Computed values

Compound; Space group; System; expt.; Method; Remark; Result
FeIr3Pd3; Cm; -; -; r2SCAN meta-GGA; not the ground state; "density of states N(E) averaged over approximately EF ± 0.2 eV 0.997 states/eV per atom; spin polarization near EF -3.31 %; largest local magnetic moment (spin contribution) 3.297 Bohr magnetons"
ZnP2; R3m; -1% biaxial strain parallel to (11-20); -; HSE06 hybrid DFT; -; "density of states N(E) averaged over approximately EF ± 0.2 eV 0.266 states/eV per atom; average vF 11.10 10⁵ m/s"
Cd4Sb2S; I4/mmm; -; -; DFT (PBEsol); -; density of states N(E) averaged over approximately EF ± 0.2 eV 0.400 states/eV per atom
HfIrSn; F-43m; -; -; DFT (PBEsol); -; "density of states N(E) averaged over approximately EF ± 0.2 eV 1.305 states/eV per atom; average vF 2.636 10⁵ m/s; ΔE (vs. P-62m phase) 17.99 meV per atom"
AlRuNi2C; P4/mmm; -; -; DFT (PBEsol); -; "density of states N(E) averaged over approximately EF ± 0.2 eV 0.495 states/eV per atom; arithmetic mean of the Voigt and Reuss shear moduli 103.3 GPa; Young's modulus E in the Hill approximation 271.2 GPa; elastic stiffness c11 395.1 GPa; elastic stiffness c12 170.5 GPa; elastic stiffness c13 129.4 GPa"
Ti2PdNi3Al2; P3m1; -2% uniaxial strain along [1-100]; -; DFT (PBEsol); -; "density of states N(E) averaged over approximately EF ± 0.2 eV 0.702 states/eV per atom; strain energy 3.602 meV per atom; uniaxial stress (tension positive) -4.071 GPa"
SrMgAg2In2; P-3m1; +0.5% biaxial strain parallel to (0001); -; BLYP; -; density of states N(E) averaged over approximately EF ± 0.2 eV 0.431 states/eV per atom
Ti4Ga2GeC; P-3m1; -; -; WC; -; density of states N(E) averaged over approximately EF ± 0.2 eV 0.711 states/eV per atom
Ta8W; I4/mmm; +1.8% shear deformation between [100] and [001]; -; r2SCAN meta-GGA; -; "density of states N(E) averaged over approximately EF ± 0.2 eV 1.138 states/eV per atom; strain energy 1.622 meV per atom; shearing stress (τ) 1.478 GPa"
LaHf; Pm-3m; -; -; HSE06 hybrid DFT; doubtful; "density of states N(E) averaged over approximately EF ± 0.2 eV 0.766 states/eV per atom; average vF 3.995 10⁵ m/s"
CoNi4Cu2; C2/m; -; -; DFT-LDA; -; "density of states N(E) averaged over approximately EF ± 0.2 eV 1.251 states/eV per atom; spin polarization near EF -68.26 %; largest local magnetic moment (spin contribution) 1.589 Bohr magnetons"
LaAu2Cd2; I4/mmm; on the lattice of LaAu2Zn2; -; HSE06 hybrid DFT; -; "density of states N(E) averaged over approximately EF ± 0.2 eV 0.505 states/eV per atom; arithmetic mean of the Voigt and Reuss shear moduli 22.21 GPa; Young's modulus E in the Hill approximation 63.03 GPa; elastic stiffness c11 133.4 GPa; elastic stiffness c12 114.0 GPa; elastic stiffness c13 135.7 GPa"
In4GaAs3Bi2; Imm2; -; -; r2SCAN meta-GGA; -; density of states N(E) averaged over approximately EF ± 0.2 eV 0.441 states/eV per atom
2H-NbSe2; -; -; C11 106 GPa, C12 14 GPa, C13 31 GPa; r2SCAN+D3(BJ); doubtful: a label or description may not fit the structure that was computed; "density of states N(E) averaged over approximately EF ± 0.2 eV 0.927 states/eV per atom; arithmetic mean of the Voigt and Reuss shear moduli 23.12 GPa; Young's modulus E in the Hill approximation 59.61 GPa; elastic stiffness c11 152.1 GPa; elastic stiffness c12 53.01 GPa; elastic stiffness c13 10.39 GPa"
TiAgCo2; P4/mmm; -; -; r2SCAN+SOC; doubtful; "density of states N(E) averaged over approximately EF ± 0.2 eV 0.385 states/eV per atom; largest local magnetic moment (spin contribution) 1.103 Bohr magnetons; maximum magnitude of the site-projected orbital moment 0.045 Bohr magnetons"
IrRu4Ag; P3m1; -; -; PBEsol+SOC; -; density of states N(E) averaged over approximately EF ± 0.2 eV 0.884 states/eV per atom
Mg5RhZn; P4/mmm; -; -; AM05; -; "density of states N(E) averaged over approximately EF ± 0.2 eV 0.422 states/eV per atom; arithmetic mean of the Voigt and Reuss shear moduli 28.39 GPa; Young's modulus E in the Hill approximation 73.07 GPa; elastic stiffness c11 107.4 GPa; elastic stiffness c12 19.45 GPa; elastic stiffness c13 46.95 GPa"
FePt2Ni; P4/mmm; -0.5% uniaxial strain along [100]; -; DFT (PBEsol); -; "density of states N(E) averaged over approximately EF ± 0.2 eV 0.927 states/eV per atom; spin polarization near EF -55.13 %; largest local magnetic moment (spin contribution) 3.106 Bohr magnetons; strain energy 0.232 meV per atom; uniaxial stress (tension positive) -1.040 GPa"
AuCu2AsSe4; P-42m; -; -; HSE12s; -; density of states N(E) averaged over approximately EF ± 0.2 eV 0.484 states/eV per atom
YTaGe; I4/mmm; at the lattice parameters of YZrGe; -; vdW-DF3-opt2; -; density of states N(E) averaged over approximately EF ± 0.2 eV 1.044 states/eV per atom
La2Pd2In; P4/mbm; -; -; r2SCAN+SOC; -; density of states N(E) averaged over approximately EF ± 0.2 eV 0.533 states/eV per atom
Co2TaAl; P4/mmm; -; -; PBEsol+SOC; -; density of states N(E) averaged over approximately EF ± 0.2 eV 0.723 states/eV per atom
Mn2NiIn3; P4/mmm; -; -; PBEsol+SOC; -; "density of states N(E) averaged over approximately EF ± 0.2 eV 0.654 states/eV per atom; largest local magnetic moment (spin contribution) 3.028 Bohr magnetons; maximum magnitude of the site-projected orbital moment 0.021 Bohr magnetons"
V5Ta; P-62m; -; -; r2SCAN meta-GGA; -; density of states N(E) averaged over approximately EF ± 0.2 eV 1.548 states/eV per atom
NbPd2CoSi4; Pm; -; -; OFR2; -; density of states N(E) averaged over approximately EF ± 0.2 eV 0.372 states/eV per atom
LaCuZnGe2; I-4m2; -; -; DFT (PBEsol); -; density of states N(E) averaged over approximately EF ± 0.2 eV 0.428 states/eV per atom
1T-VS2; -; external pressure of 1.5 GPa; -; vdW-DF-cx; -; "density of states N(E) averaged over approximately EF ± 0.2 eV 0.718 states/eV per atom; average vF 3.207 10⁵ m/s"
bcc Cr; -; +2.25% shear deformation between [001] and [110]; -; BLYP; -; "density of states N(E) averaged over approximately EF ± 0.2 eV 0.746 states/eV per atom; average vF 5.120 10⁵ m/s; strain energy 0.276 meV per atom; shearing stress (τ) 1.833 GPa"
VPtSe3Te; Pm; -; -; r2SCAN+D3(BJ); -; "density of states N(E) averaged over approximately EF ± 0.2 eV 0.127 states/eV per atom; spin polarization near EF 16.84 %; largest local magnetic moment (spin contribution) 1.369 Bohr magnetons"
AuCuS; Cmcm; -; -; DFT-LDA; -; density of states N(E) averaged over approximately EF ± 0.2 eV 0.062 states/eV per atom
Nb3Cu; Cmmm; on the lattice of V3Cu; -; r2SCAN+rVV10; -; "density of states N(E) averaged over approximately EF ± 0.2 eV 0.459 states/eV per atom; average vF 6.331 10⁵ m/s"
TcCuF6; R-3; -; -; WC; doubtful: the average over energy may be far from the value at the Fermi level itself, and can even change the other way; density of states N(E) averaged over approximately EF ± 0.2 eV 1.528 states/eV per atom